Computed values

Within r2SCAN meta-GGA, Mg3Al2Cd16Te21 in Cm (far configuration) (remark: doubtful: the cell, or its vacuum, may be too small for this result) is found to have a pair interaction energy E_int (negative values indicate attraction) of 0.185 eV.
Ga5SnP2As2Sb2 in Cm (far configuration) was studied in r2SCAN+rVV10+SOC (remark: doubtful: it includes the strain energy of another functional's geometry), where its pair interaction energy E_int (negative values indicate attraction) equals -0.159 eV.
Rb6Zr3S2F16 in P1 (close pair) was studied in CHGNet 0.3.0 (machine-learned potential), where its pair interaction energy E_int (negative values indicate attraction) equals -2.305 eV.
Ca2Ta25C27 in R-3m (far configuration) was studied in DFT (PBEsol) (remark: doubtful), where its pair interaction energy E_int (negative values indicate attraction) equals -0.046 eV.
Ga14Se7Bi2Te12 in P1 (pair in the middle configuration) was studied in DFT (PBEsol), where its pair interaction energy E_int (negative values indicate attraction) equals -0.011 eV.
Ta2W4PS9Se2 in P1 (pair in the middle configuration) was studied in MACE-MPA-0 (machine-learned potential) (remark: doubtful: it includes the strain energy of another functional's geometry), where its pair interaction energy E_int (negative values indicate attraction) equals -0.021 eV.
Sr3V2AsO7 in Cm (near pair) was studied in r2SCAN+D3(BJ)-ATM (remark: doubtful: the reference from which the result counts may be unsound), where its pair interaction energy E_int (negative values indicate attraction) equals -2.451 eV.
La6Sc3Pd2Ir10Sb9 in P2 (far configuration) was studied in PET-OMat-S (machine-learned potential), where its pair interaction energy E_int (negative values indicate attraction) equals 0.093 eV.